First-principles data

* cubic Ta (space group #229), randomly distributed B interstitials, 6.0 defects per 100 lattice sites: r2SCAN on PBEsol geometries rough share of the projected density of states at the Fermi level (on Ta) 99 %, rough share of the projected density of states at the Fermi level (on B) 1 %
* NiSi2 (space group Fm-3m), randomly placed C atoms on Si sites, 5.8 per 100 lattice sites, or 9% of the Si sites: r2SCAN on PBEsol geometries (remark: many defects may have changed form on relaxing) rough share of the projected density of states at the Fermi level (on Ni) 66 %, rough share of the projected density of states at the Fermi level (on Si) 28 %, rough share of the projected density of states at the Fermi level (on C) 6 %
* NiSi (space group Pnma), randomly placed Ge atoms on Si sites, 12.0 per 100 lattice sites, or 24% of the Si sites: r2SCAN on PBEsol geometries rough share of the projected density of states at the Fermi level (on Ni) 79 %, rough share of the projected density of states at the Fermi level (on Si) 14 %, rough share of the projected density of states at the Fermi level (on Ge) 7 %
* TaN (space group P-6m2), randomly placed Si atoms on Ta sites, 11.8 per 100 lattice sites, or 24% of the Ta sites: r2SCAN on PBEsol geometries (remark: many defects may have changed form on relaxing) rough share of the projected density of states at the Fermi level (on Ta) 80 %, rough share of the projected density of states at the Fermi level (on N) 15 %, rough share of the projected density of states at the Fermi level (on Si) 5 %
* cubic AlMo3 (space group #223), randomly distributed Mo_Al substitutional defects, 3.1 defects per 100 lattice sites, i.e. 12% of the Al sublattice: r2SCAN on PBEsol geometries rough share of the projected density of states at the Fermi level (on Al) 1 %, rough share of the projected density of states at the Fermi level (on Mo) 99 %
* tetragonal MoSi2 (space group #139), randomly distributed N interstitials, 12.2 defects per 100 lattice sites: r2SCAN on PBEsol geometries (remark: not fully relaxed) rough share of the projected density of states at the Fermi level (on Mo) 84 %, rough share of the projected density of states at the Fermi level (on Si) 10 %, rough share of the projected density of states at the Fermi level (on N) 5 %
* cubic Mo3Si (space group #223), randomly distributed Si_Mo substitutional defects, 3.1 defects per 100 lattice sites, i.e. 4% of the Mo sublattice: r2SCAN on PBEsol geometries rough share of the projected density of states at the Fermi level (on Si) 3 %, rough share of the projected density of states at the Fermi level (on Mo) 97 %
* non-crystalline Al2Ti, from a melt-quench simulation: r2SCAN on PBEsol geometries (remark: a learned potential made the glass) rough share of the projected density of states at the Fermi level (on Al) 10 %, rough share of the projected density of states at the Fermi level (on Ti) 90 %
* orthorhombic TiSi2 (space group #70), randomly distributed C_Si substitutional defects, 2.9 defects per 100 lattice sites, i.e. 4% of the Si sublattice: r2SCAN on PBEsol geometries rough share of the projected density of states at the Fermi level (on Ti) 82 %, rough share of the projected density of states at the Fermi level (on Si) 17 %, rough share of the projected density of states at the Fermi level (on C) 1 %
* orthorhombic RhSi (space group #62), randomly distributed O interstitials, 6.0 defects per 100 lattice sites: r2SCAN on PBEsol geometries (remark: many defects may have changed form on relaxing) rough share of the projected density of states at the Fermi level (on Si) 11 %, rough share of the projected density of states at the Fermi level (on Rh) 86 %, rough share of the projected density of states at the Fermi level (on O) 2 %
* non-crystalline RhAl, from a melt-quench simulation: r2SCAN on PBEsol geometries (remark: a learned potential made the glass) rough share of the projected density of states at the Fermi level (on Rh) 93 %, rough share of the projected density of states at the Fermi level (on Al) 7 %
* cubic Ir (space group #225), randomly distributed H interstitials, 2.9 defects per 100 lattice sites: r2SCAN on PBEsol geometries rough share of the projected density of states at the Fermi level (on Ir) 100 %, rough share of the projected density of states at the Fermi level (on H) 0.0 %
* tetragonal WSi2 (space group #139), randomly distributed Si_W substitutional defects, 3.2 defects per 100 lattice sites, i.e. 10% of the W sublattice: r2SCAN on PBEsol geometries rough share of the projected density of states at the Fermi level (on W) 66 %, rough share of the projected density of states at the Fermi level (on Si) 34 %
* cubic TiN (space group #225), random vacancies on the Ti sublattice, 12.0 defects per 100 lattice sites, i.e. 24% of the Ti sublattice: r2SCAN on PBEsol geometries rough share of the projected density of states at the Fermi level (on Ti) 82 %, rough share of the projected density of states at the Fermi level (on N) 19 %
* Ti (space group P63/mmc), randomly placed interstitial B atoms, 12.0 per 100 lattice sites: r2SCAN on PBEsol geometries (remark: the lattice partly rebuilt itself on relaxing; a cell changed shape, which a film might not allow) rough share of the projected density of states at the Fermi level (on Ti) 99 %, rough share of the projected density of states at the Fermi level (on B) 1 %
* non-crystalline Rh65C35, from a melt-quench simulation: r2SCAN on PBEsol geometries (remark: some light atoms bonded to each other; a learned potential made the glass) rough share of the projected density of states at the Fermi level (on Rh) 96 %, rough share of the projected density of states at the Fermi level (on C) 4 %